formula, symmetry, system, method, calculated band gap E_g [eV], measured
Ag2SnTe3(100), "Cmc2_1, orthorhombic", 13.5 Å thick film, HSE, 1.12, "bulk Ag2SnTe3 (phase not stated): band gap 0.08 eV (thermal gap, transport)"
BaZn2Si2, I4/mmm, "(100) surface, 6.7 Å film", DFT-LDA, 0.00, -